Q: What does HSE12s+SOC give for a two-dimensional crystal of Ca2HgBr6 in C2/m, monoclinic (2-layer-thick film)?
A: The electron effective mass is 0.54 m_e.

Q: What does DFT-HSE06 give for Rb2CaSn2Se4(010) in C2/m, monoclinic (slab thickness = 8.3 Å)?
A: The electron affinity is 2.75 eV.

Task: estimate the DFT-r2SCAN result for the Hf(Mo) defect (site 1 of 2) in MoN in P31c, trigonal (on 1 of 24 sublattice sites) (remark: doubtful: a reported test of magnetic order or of stability may not show what is said of it).
Answer: substitution energy -2.05 eV

Q: What does DFT-PBEsol give for NbMo(110) in Pm-3m, cubic (slab thickness = 9.0 Å)?
A: The work function is 4.51 eV.

Task: estimate the DFT-HSE06 result for BeZnS2(010) in Pmn2_1, orthorhombic (slab thickness = 7.2 Å).
Answer: surface energy 0.52 J/m2

Q: What does DFT-HSE06 give for Ti substituting for Yb in YbVO4 in I41/amd (1 in 6) (remark: doubtful: the run may have ended in a false, metastable or unconverged electronic or spin state)?
A: The net spin moment of the cell is 4 μB.

Q: What does DFT-PBEsol give for V3CoNi2Si3(11-20) in P3m1, trigonal (slab thickness = 3.7 Å)?
A: The theoretical band gap is 0.00 eV.

Q: What does EAM (force field) give for Pt5Pd3 in P4/mmm, tetragonal?
A: The shear modulus (Hill average) is 63.43 GPa, the Young's modulus (Hill average) is 176.5 GPa, the elastic constant C11 is 373.1 GPa, the elastic constant C12 is 205.8 GPa, the elastic constant C13 is 241.2 GPa and the elastic constant C33 is 318.3 GPa.